Simulation summary

1. Rb2BaSrI6 (R3): SCAN+rVV10 hole mass (harmonic mean over directions) 0.992 m_e
2. Pb3MgSeTe3 (Amm2): r²SCAN hole mass (harmonic mean over directions) 0.146 m_e
3. AlGa4N3O3 (Pmm2): PBEsol (remark: doubtful) hole mass (harmonic mean over directions) 1.994 m_e
4. In2HfBr6 (C2/m): PBEsol hole mass (harmonic mean over directions) 1.271 m_e
5. LaSb2O4Br (P4/mmm): r2SCAN+D3(BJ) hole mass (harmonic mean over directions) 0.753 m_e
6. Ga6PAs5 (P3m1): r²SCAN hole mass (harmonic mean over directions) 0.166 m_e
7. BaGa2Te4 (P4/nbm): r²SCAN hole mass (harmonic mean over directions) 0.647 m_e, highest zone-centre vibration of the computed cell 234.4 cm⁻¹
8. Li2BaSrP2 (P-3m1): N12 hole mass (harmonic mean over directions) 0.250 m_e, shear modulus (Hill average) 33.70 GPa, Young's modulus (Hill average) 80.56 GPa, elastic constant C11 97.18 GPa, elastic constant C12 18.41 GPa
9. Sr2NaO2Br (R-3m): SG4 (remark: doubtful) hole mass (harmonic mean over directions) 4.411 m_e
10. Ga2MoWO8F2 (P-4m2): EV93 hole mass (harmonic mean over directions) 2.578 m_e
11. WMo2S5Te (Cm): optB86b-vdW hole mass (harmonic mean over directions) 0.893 m_e
12. Sr2Cu2SSeF2 (P4mm): r²SCAN (remark: doubtful) hole mass (harmonic mean over directions) 0.876 m_e